{"compound": "NiSeO", "space_group": "P213", "method": "GGA-PBEsol", "enthalpy of formation [eV atom⁻¹]": -0.4}